When one additional Co atom in a low-density amorphous SiO2 network (charge state 0, averaged over the lowest-energy site in each cell) is calculated with r2SCAN (remark: the glass is a bond-switching model), the QTAIM charge of Co is 0.38 e and the M_tot is 1 μB.